Calculations on adsorbed CH4 on a fluorinated α-Al2O3 (0001) surface carrying 15.3 bridging F atoms per nm² (coverage 0.73 per nm², intact) with RPA@PBEsol//r²SCAN+rVV10 (remark: not checked against measurements) yield an E_ads (negative for stable adsorption) of -0.07 eV.
Calculations on Cr(CO)6 adsorbed on Si(100)-(2×1), with one Cl on each dimer atom (coverage 0.85 per nm², intact) with rev-vdW-DF2//r²SCAN+rVV10 (remark: not checked against measurements) yield an E_ads (negative for stable adsorption) of -0.26 eV.
Calculations on acetic acid adsorbed on amorphous SiO2 with 4.1 Si-CH3 per nm² (coverage 0.69 per nm², intact) with ωB97M-V//r²SCAN+rVV10 (remark: not checked against measurements; one small patch, and a learned potential made the glass; at best metastable, as a reacted form is lower in r2SCAN+rVV10) yield an E_ads (negative for stable adsorption) of -0.62 eV.